At the r²SCAN level, Hf substituting for W in TaWN2 in Pmm2 (under +1% of biaxial strain in the (010) plane ({11-20} on the underlying hexagonal axes), 25% Hf) shows a density of states within about 0.4 eV of the Fermi level of 0.251 states/eV per atom.